DFT results

WMo3 in Ibam
functional: r2SCAN, with independent particles
k (film, λ = 193 nm): 3.09
real part of the film's complex refractive index at 193 nm: 1.09
film thickness required to reach an optical density of 3 at 193 nm: 35 nm

titanium vanadium nitride Ti4VN4 in I4/m
functional: r2SCAN, with independent particles
k (film, λ = 193 nm): 1.77
real part of the film's complex refractive index at 193 nm: 2.09
film thickness required to reach an optical density of 3 at 193 nm: 59 nm

TbCo9Si2 in I41/amd
functional: r2SCAN, with independent particles
k (film, λ = 193 nm): 1.80
real part of the film's complex refractive index at 193 nm: 1.56

Al2Ge2O7 in C2/c
functional: r2SCAN with the gap of HSE06, with independent particles
k (film, λ = 193 nm): 0.09
real part of the film's complex refractive index at 193 nm: 1.94

aluminum germanide Al3Ge in Pm-3m
functional: r2SCAN, with independent particles
k (film, λ = 193 nm): 2.41
real part of the film's complex refractive index at 193 nm: 0.15
film thickness required to reach an optical density of 3 at 193 nm: 50 nm

orthorhombic chromium vanadate
functional: r2SCAN+U with the gap of HSE06, with independent particles
k (film, λ = 193 nm): 1.44
real part of the film's complex refractive index at 193 nm: 2.52

copper chromium selenide CuCr2Se4 in Fd-3m
functional: r2SCAN, with independent particles
k (film, λ = 193 nm): 1.41
real part of the film's complex refractive index at 193 nm: 1.73

Ba-Pd-Cu-Al compound BaPdCuAl5 in P4mm
functional: r2SCAN, with independent particles
k (film, λ = 193 nm): 1.73
real part of the film's complex refractive index at 193 nm: 0.90
film thickness required to reach an optical density of 3 at 193 nm: 66 nm

erbium zirconium manganese silicide ErZrMn4Si4 in P4/mmm
functional: r2SCAN, with independent particles
k (film, λ = 193 nm): 2.09
real part of the film's complex refractive index at 193 nm: 2.19

Li4CaZn2 in R-3m
functional: r2SCAN, with independent particles
k (film, λ = 193 nm): 1.31
real part of the film's complex refractive index at 193 nm: 0.43

rock salt tantalum carbide
functional: r2SCAN, with independent particles
k (film, λ = 193 nm): 2.14
real part of the film's complex refractive index at 193 nm: 2.09

Mn-Ru compound MnRu in Pm-3m
functional: r2SCAN, with independent particles
k (film, λ = 193 nm): 2.45
real part of the film's complex refractive index at 193 nm: 0.88
film thickness required to reach an optical density of 3 at 193 nm: 46 nm

Pd-Zn-Al compound Pd5ZnAl2 in Pbam
functional: r2SCAN+rVV10, with independent particles
k (film, λ = 193 nm): 1.49
real part of the film's complex refractive index at 193 nm: 1.65
film thickness required to reach an optical density of 3 at 193 nm: 73 nm

Ag-Au compound Ag5Au3 in Cmmm
functional: r2SCAN, with independent particles
k (film, λ = 193 nm): 1.19
real part of the film's complex refractive index at 193 nm: 1.21

Sb2TeI in R-3m
functional: r2SCAN+rVV10 with the gap of HSE06, with independent particles
k (film, λ = 193 nm): 1.57
real part of the film's complex refractive index at 193 nm: 0.89

zirconium telluride Zr2Te3 in R-3
functional: r2SCAN, with independent particles
k (film, λ = 193 nm): 1.91
real part of the film's complex refractive index at 193 nm: 1.75
film thickness required to reach an optical density of 3 at 193 nm: 56 nm

neodymium scandate (NdScO3) in Pnma
functional: r2SCAN with the gap of HSE06, with independent particles
k (film, λ = 193 nm): 0.12
real part of the film's complex refractive index at 193 nm: 2.86

alpha-SrSiO3 in C2/c
functional: r2SCAN with the gap of HSE06, with independent particles
k (film, λ = 193 nm): 0.00
real part of the film's complex refractive index at 193 nm: 1.79

calcium vanadium oxide Ca2VO3 in P-3m1
functional: r2SCAN+U with the gap of HSE06, with independent particles
k (film, λ = 193 nm): 0.33
real part of the film's complex refractive index at 193 nm: 2.38

scandium bismuth oxide Sc2BiO in P4/nmm
functional: r2SCAN, with independent particles
k (film, λ = 193 nm): 1.92
real part of the film's complex refractive index at 193 nm: 1.38

Pr-Ga compound Pr2Ga in Pnma
functional: r2SCAN+rVV10, with independent particles
k (film, λ = 193 nm): 1.89
real part of the film's complex refractive index at 193 nm: 1.10

Hf2ZnN in P63/mmc
functional: r2SCAN+rVV10, with independent particles
k (film, λ = 193 nm): 1.61
real part of the film's complex refractive index at 193 nm: 2.18
film thickness required to reach an optical density of 3 at 193 nm: 65 nm

barium molybdenum oxide Ba2MoO4 in I4/mmm
functional: r2SCAN, with independent particles
k (film, λ = 193 nm): 0.74
real part of the film's complex refractive index at 193 nm: 2.28

Sr-Pd-Sn compound Sr3Pd2Sn7 in Cmmm
functional: r2SCAN, with independent particles
k (film, λ = 193 nm): 1.75
real part of the film's complex refractive index at 193 nm: 1.09